Formula & Symmetry & Case & Functional & Formation energy (EF = Eg/2) [eV] \\
\hline
Rb3Pr3P4S16 & P-1 & chlorine incorporated on the sulfur sublattice, Wyckoff position 2i (0.27, 0.08, 0.7), at the chemical potential limit that most favours the defect & r²SCAN+rVV10 with HSE06 band edges & 1.23 \\
ZnAlAsSe & R3m & Ni on Zn's site, in the growth that favours it most & r²SCAN with HSE06 band edges & 1.16 \\